Calculated properties

compound	case	functional	remark	ground-state Bader charge of C [e]	Bader charge on core-ionised C, counting the hole's positive charge [e]	increase in the adsorbate's Bader electron population with the core hole (an overestimate of the charge transfer)	peak-to-peak variation of the initial-state carbon 1s shift among like atoms [eV]
hydroxyl-covered monoclinic HfO2(-111) with OH densities of 2.3 nm⁻² (terminal) and 2.3 nm⁻² (bridging)	C atom (in C8H20N2OTa; bonded to 3 H and C; C-C 1.53 Å; one of 3 alike) of the adsorbed product of the step O-Ta(NtBu)(NEt2)2* + H2O → O-Ta(NtBu)(NEt2)(OH)* + HNEt2 (earlier: Ta(NtBu)(NEt2)3 binds at O-H and loses NEt2 as HNEt2), surface coverage 0.76 nm⁻²	r²SCAN on r²SCAN+rVV10 geometries	the product may have lower forms	0.01	-1.09	0.16	0.13
α-cristobalite SiO2(101) with 4.9 single silanols per nm²	C atom (in C4H11O2Si; bonded to 2 H, O and C; one of 2 alike) of the adsorbed product of the step O-Si(OEt)3* → O-SiH(OEt)2* + MeCH=O (earlier: Si(OEt)4 binds at O-H and loses OEt as EtOH), coverage 0.61 per nm²	r²SCAN on r²SCAN+rVV10 geometries	the product may have lower forms	0.48	-0.60	0.08	0.06